r2SCAN gives B solute at the bcc W Σ13 (510)[001] STGB (interstitial, 3.91 solute atoms per nm²) a minimum B-W distance of 2.36 Å, a boron solute charge by Bader partitioning of -1.13 e and a dilation normal to the GB plane relative to the clean GB of 0.09 Å.